Simulation summary

## 4H-silicon carbide, tantalum interstitial defect (Ta_{i})
r²SCAN results
shortest Ta–C bond length, q = +5: 2.01 Å
shortest Ta–C bond length, q = +4: 1.96 Å
shortest Ta–C bond length, q = +2: 2.04 Å
shortest Ta–C bond length, q = 0: 2.20 Å
shortest Ta–C bond length, q = -1: 2.21 Å